Computed values

## scheelite CaWO4, +4.5% shear strain between [110] and [001]
DFT-LDA results
calculated direct band gap: 3.996 eV

## Ca2NbN3 in C2/c
r²SCAN results
first-shell ⟨d⟩ at the Ca site: 2.542 Å

## HfTaW2C4 in C2/m, +0.8% biaxial strain in the (001) plane
OFR2 results
average volume per atom: 11.1 Å³/atom

## LaMnSi2 in Cmcm
GGA-PBEsol results
aggregate compressional wave velocity VP: 6.115 km/s
speed of sound (shear waves, polycrystal): 3.606 km/s
elastic Debye temperature θD: 454.3 K

## Cu2Te in P4/nmm
r²SCAN+rVV10+SOC results
calculated Eg: 0.00 eV
expt.: Cu2Te (phase not stated): optical gap = 1.04 eV (approximate value, optical)

## CdGe4Se5 in I4/mmm
HSE results
remark: doubtful: the k-points may have missed a band edge, or a crossing of bands
calculated direct band gap: 0.616 eV

## La2Fe17 in R-3m
GGA-PBEsol results
average volume per atom: 12.9 Å³/atom

## Cu3Ni3Cd2 in Pmmm
GGA-PBEsol results
N(E) within ~0.2 eV of EF: 0.511 states/eV per atom
VRH shear modulus G: 59.51 GPa
polycrystalline Young's modulus (Hill): 158.3 GPa
Poisson's ratio (Hill): 0.331
aggregate compressional wave velocity VP: 4.937 km/s
speed of sound (shear waves, polycrystal): 2.484 km/s